r2SCAN predicts that a neutral H interstitial in Nb2CN (P3m1) (36-atom cell) has a density of states within about 0.4 eV of the Fermi level of 0.526 states/eV per atom.